First-principles data

formula & symmetry & functional & cell volume per atom [A^3/atom] \\
\hline
PdS6Cl2 & P21/c & vdW-DF3-opt2 & 26.2 \\